DFT results

## La2YMg2 intermetallic (Cmmm, orthorhombic)
r2SCAN results
reflectance (450 nm): 63 %
reflectance (550 nm): 65 %
reflectance (633 nm): 64 %
reflectance (650 nm): 65 %

## iodine trifluoride (Pnma, orthorhombic)
r2SCAN + SOC results
valence spin splitting: 0.00 meV
valence spin splitting coefficient α: 0.00 eV Å
conduction spin splitting: 0.00 meV
conduction spin splitting coefficient α: 0.00 eV Å